Simulation summary

DFT-PBE gives Al1 Ga1 In1 P3 (Cm) (at 2 GPa) a longest distance from Ga to its first shell of neighbours of 2.386 Å and a change in volume of -2.577 %.